{"compound": "Si(100)-(2×1), with one H on each dimer atom", "system": "reaction Si-H* + InCp → Si-In* + CpH (ligand exchange on a hydrogen-ended surface), 1.18 nm² cell", "method": "transition-state theory on rev-vdW-DF2//r2SCAN+rVV10", "remark": "not checked against measurements", "log_10 r for barrier crossing from the gas phase (r in s⁻¹ per unoccupied site, p = 1 Torr, T = 100 °C)": -8.1, "log_10 r for barrier crossing from the gas phase (r in s⁻¹ per unoccupied site, p = 1 Torr, T = 200 °C)": -5.9, "log_10 r for barrier crossing from the gas phase (r in s⁻¹ per unoccupied site, p = 1 Torr, T = 300 °C)": -4.5, "log_10 r for barrier crossing from the gas phase (r in s⁻¹ per unoccupied site, p = 1 Torr, T = 400 °C)": -3.4, "log10(kf/s⁻¹) at 100 °C starting from the adsorbed pre-reaction complex": -1.1, "log10(kf/s⁻¹) at 200 °C starting from the adsorbed pre-reaction complex": 1.8}